Simulation summary

Calculations on a SrPd$_2$Cu$_3$(10$\bar{1}$1) slab in P6/mmm, #191 (Pd-terminated, with SrCu$_2$ beneath) with DFT (r2SCAN) yield a work function φ of 3.6 eV.

Calculations on the (010) surface of Sc3RhC4 in C2/m (ending in Sc over 2 C) with DFT (r2SCAN) yield a work function φ of 2.0 eV.

With DFT (r2SCAN), we obtain for the (100) surface of La6Ti3O5Se9 in C2/m (ending in Se over Se and La) a work function φ of 6.2 eV.

Calculations on a Hf$_3$Cu$_4$Si$_4$(001) slab in Immm, #71 (terminated by a half layer of Hf, with 2 Cu beneath) with DFT (r2SCAN) yield a work function φ of 4.1 eV.

With DFT (r2SCAN), we obtain for a EuHg(100) slab in Pm$\bar{3}$m, #221 (Hg-terminated, with Eu beneath) a work function φ of 4.0 eV.

With DFT (r2SCAN), we obtain for the (100) surface of Y2Ni3PdGa4 in P-4m2 (ending in YNiPdGa2 over YNi2Ga2) a work function φ of 4.0 eV.

With DFT (r2SCAN), we obtain for a ThZn$_4$(101) slab in I4/mmm, #139 (Zn-terminated, with Zn and Th beneath) a work function φ of 4.5 eV.

Calculations on a Dy$_3$Fe$_2$Si$_3$(021) slab in Cmcm, #63 (Dy-terminated, with Si, Si and DyFe beneath) with DFT (r2SCAN) yield a work function φ of 3.2 eV.

With DFT (r2SCAN), we obtain for a NiPt$_3$(110) slab in Cmmm, #65 (terminated by 2 Pt, with NiPt beneath) a work function φ of 5.4 eV.

Calculations on an IrIn$_2$(001) slab in Fddd, #70 (terminated by 2 In, with In beneath) with DFT (r2SCAN) yield a work function φ of 4.4 eV.

With DFT (r2SCAN), we obtain for the (10-10) surface of LaPdP in P63/mmc (ending in PdP over 2 La) a work function φ of 3.9 eV.

Calculations on the (101) surface of Ba2Nb5O9 in P4/mmm (ending in half a plane of O over half a plane of Nb2O2, 2 O and BaNbO) with DFT (r2SCAN) yield a work function φ of 3.4 eV.